ordered TlCl₀.₅I₀.₅ (space group Amm2, orthorhombic), two-dimensional structure, 2 layers | HSE06@PBE (remark: doubtful) | ionization potential: 5.2 eV
1T-SnSe2 (space group P-3m1), sheet, 3 layers | PBE+D3(BJ) | ionization potential: 5.9 eV
HfZrO4 (space group P21/m), (010) surface, 7.1 Å film | PBE0@PBE | ionization potential: 7.4 eV
monoclinic silver telluride, (001) surface plane, 7.7 Å film | PBE | ionization potential: 4.4 eV
CdMgTe₃Zn (space group P3m1, trigonal), (11-20) surface plane, 6.8 Å film | PBE | ionization potential: 5.4 eV
hafnium silicate (space group F-43m, cubic), (110) surface plane, 5.9 Å film | LDA | ionization potential: 8.0 eV
arsenic triselenide (space group R-3m, rhombohedral), two-dimensional structure, 1 layer | LDA | ionization potential: 5.2 eV
LiCaN (space group Pnma), (010) surface, 3.6 Å film | TPSS | ionization potential: 2.3 eV